Calculated properties

Formula, Space group, Case, Theory, Remark, "Direct NMP hole capture cross section, 300 K, charge state 0 [cm²]"
wurtzite GaN, "P6₃mc, hexagonal", "S–Li complex (S_{N}–Li_{Ga}), total spin moment of 2 μB in the +1 charge state and 1 μB in the 0 charge state", r²SCAN + one-dimensional multiphonon theory with HSE06 coupling, "one charge would lose its carrier to a band; from an extrapolated curve; such values missed their lab check badly, and real capture can be far faster", 2.8e-16